According to a collision-limit estimate on ωB97M(2)//PBE0-D3(BJ), the gas-phase reaction Al(NEtMe)3 → Al(NEtMe)2 + NEtMe (remark: not checked against measurements) has a log10 k_∞ (s⁻¹), upper bound, 200 °C of -22.2, a log10 k_∞ (s⁻¹), upper bound, 300 °C of -14.7 and a log10 k_∞ (s⁻¹), upper bound, 400 °C of -9.5.
At the a collision-limit estimate on PBE0-D3(BJ) level, the gas-phase reaction TaF2 → TaF + F (remark: not checked against measurements; a ground state's spin is unsure; spin-orbit coupling is treated only roughly) shows a log10 k_∞ (s⁻¹), upper bound, 200 °C of -57.1, a log10 k_∞ (s⁻¹), upper bound, 300 °C of -44.3 and a log10 k_∞ (s⁻¹), upper bound, 400 °C of -35.4.
According to a collision-limit estimate on r2SCAN-D4//PBE0-D3(BJ), the gas-phase reaction BCl2(NEt2) → BCl(NEt2) + Cl (remark: not checked against measurements) has a log10 k_∞ (s⁻¹), upper bound, 200 °C of -36.1, a log10 k_∞ (s⁻¹), upper bound, 300 °C of -26.7 and a log10 k_∞ (s⁻¹), upper bound, 400 °C of -20.1.
At the a collision-limit estimate on ωB97M(2)//PBE0-D3(BJ) level, the gas-phase reaction Lu(OMe)3 → Lu(OMe)2 + OMe (remark: not checked against measurements) shows a log10 k_∞ (s⁻¹), upper bound, 200 °C of -30.2, a log10 k_∞ (s⁻¹), upper bound, 300 °C of -21.8 and a log10 k_∞ (s⁻¹), upper bound, 400 °C of -15.9.
According to a collision-limit estimate on ωB97M(2)//PBE0-D3(BJ), the gas-phase reaction ZnCl(NHMe) → ZnCl + NHMe (remark: not checked against measurements) has a log10 k_∞ (s⁻¹), upper bound, 200 °C of -16.6, a log10 k_∞ (s⁻¹), upper bound, 300 °C of -10.6 and a log10 k_∞ (s⁻¹), upper bound, 400 °C of -6.4.
At the a collision-limit estimate on PBE0-D3(BJ) level, the gas-phase reaction [AlMe2(NEt2)]2 → 2 AlMe2(NEt2) (remark: not checked against measurements) shows a log10 k_∞ (s⁻¹), upper bound, 200 °C of -3.3, a log10 k_∞ (s⁻¹), upper bound, 300 °C of 0.9 and a log10 k_∞ (s⁻¹), upper bound, 400 °C of 3.7.
According to a collision-limit estimate on CCSD(T)//PBE0-D3(BJ), the gas-phase reaction MnCp(CO)2(PMe3) → MnCp(CO)2 + PMe3 (remark: not checked against measurements; a ground state's spin is unsure) has a log10 k_∞ (s⁻¹), upper bound, 200 °C of -6.0, a log10 k_∞ (s⁻¹), upper bound, 300 °C of -1.3 and a log10 k_∞ (s⁻¹), upper bound, 400 °C of 1.9.
At the a collision-limit estimate on ωB97M-V//PBE0-D3(BJ) level, the gas-phase reaction Ta(NEt)(OMe)3 → Ta(NEt)(OMe)2 + OMe (remark: not checked against measurements) shows a log10 k_∞ (s⁻¹), upper bound, 200 °C of -31.6, a log10 k_∞ (s⁻¹), upper bound, 300 °C of -22.6 and a log10 k_∞ (s⁻¹), upper bound, 400 °C of -16.3.